First-principles data

LDA run on rock-salt HfN (space group Fm-3m) finished: density of states within about 0.2 eV of the Fermi level = 0.301 states/eV per atom, mean Fermi velocity = 11.01 10⁵ m/s
PBEsol run on SnPbZrNbO6 (space group Imm2) finished: density of states within about 0.2 eV of the Fermi level = 0.268 states/eV per atom